First-principles data

According to r2SCAN+rVV10, Bi2Sn2PtSe2 [C2/m] has an elastic modulus c46 of -9.8 GPa.

At the r²SCAN level, BiPd2Mg2 [P4/mbm] (remark: metallic, and in good metals electrons carry most of the heat) shows a bulk/shear modulus ratio of 2.90, a longitudinal sound velocity of 3.88 km s⁻¹, a speed of sound (transverse waves) of 1.88 km s⁻¹, a mean sound velocity vm of 2.12 km s⁻¹, a Debye temperature θD of 237 K and an amorphous limit of the lattice thermal conductivity of 0.60 W/(m·K).

At the r²SCAN level, PtIrRhTi [Pmmm] shows a first-neighbor distance r(Rh–Pt) of 2.71 angstrom and a first-neighbor distance r(Ti–Ir) of 2.71 angstrom.

According to r2SCAN+U, MnZnMgO4 [Imma] has an energy offset ΔE to the next same-spin valence band of 0.03 eV.

At the r²SCAN level, Au4InSi [P-1] shows an E_f of -0.1 eV atom⁻¹.

At the r2SCAN + SOC level, BaPtAs2O8 [C2/m] shows a VB spin splitting of 0.00 meV, a linear-in-k valence-band spin-splitting parameter of 0.00 eV Å, a spin-orbit-induced spin splitting in the conduction band of 0.00 meV and a SOC-induced spin-splitting parameter α (conduction band) of 0.00 eV Å.

According to r²SCAN, In10CuAgS16 [P-4m2] has a Vzz at the Ag nucleus of -1.15 ×10²¹ V/m², an EFG asymmetry parameter η at the Ag site of 0.00, a Vzz at the Cu nucleus of 0.51 ×10²¹ V/m², an EFG asymmetry parameter η at the Cu site of 0.00, a magnitude of the Cu quadrupole coupling constant of 2.71 MHz and a highest nuclear quadrupole resonance frequency of copper of 1.35 MHz.

At the r²SCAN level, γ-Zn3P2O8 [P21/c] shows an elastic modulus c46 of 1.2 GPa.

According to HSE06, Li2B2Se5 [C2/c] has a calculated band gap Eg of 2.5 eV.

According to r²SCAN, Bi2Pd9La [P4/mmm] has a width of the hyperbolic frequency range of 0.00 eV and an average imaginary part of the interband relative permittivity (800–2500 nm) of 39.

According to r2SCAN+U, CrLiNa2Cl6 [R3] has an atomic volume of 22 Å³/atom.

At the r²SCAN level, V4GeAsN2 [P-6m2] shows an average Bader volume per V atom of 9.1 Å3, an average Bader volume per Ge atom of 19.6 Å3, an average Bader volume per As atom of 18.8 Å3 and an average Bader volume per N atom of 10.3 Å3.

At the r²SCAN level, Ti2ZrScAs2 [I4mm] shows an E_f of -1.1 eV atom⁻¹.

At the r²SCAN level, La4Ni6Al23 [C2/m] shows a resistivity–mean free path product along the worst axis of 50.7 ×10⁻¹⁶ Ω m².

According to r²SCAN, NpAg3Se4 [C2/m] has an average Bader volume per Ag atom of 19.4 Å3, an average Bader volume per Np atom of 20.3 Å3 and an average Bader volume per Se atom of 26.5 Å3.

According to r²SCAN, AlMgSi [Pnma] has an atomic volume of 18 Å³/atom.